## NaGdF4 (P3)
r²SCAN+rVV10 results
net magnetic moment μ: 0.39 μB per atom